Simulation summary

At the rev-vdW-DF2 on r2SCAN+rVV10 geometries level, the reaction Si-O + H2O → Si-OH + H-O of one molecule with one Si-O bond in amorphous CaMgSi2O6 (at one 1.91 Å bond picked for a low product, with the attacked Si bonded to 5 O, and the leaving O to 2 Si and 1 Mg at angles of 93° and 138° to the bond) (remark: barely checked against measurements; a learned potential made the glass; other bonds change too; probably about 0.2 eV too low, to judge by coupled cluster on molecules; the search is unsure in glasses with a metal; the highest of 2 saddles) shows a ΔE‡ (relative to the separated gas molecule and glass) of 0.51 eV.